When intermetallic NbNi2Ga (P4/mmm) is calculated with DFT (PBEsol), the density of states within about 0.2 eV of the Fermi level is 0.675 states/eV per atom, the mean Fermi velocity is 4.593 10⁵ m/s, the shear modulus (Hill average) is 75.02 GPa, the Young's modulus (Hill average) is 199.8 GPa, the elastic constant C11 is 258.1 GPa and the elastic constant C12 is 160.3 GPa.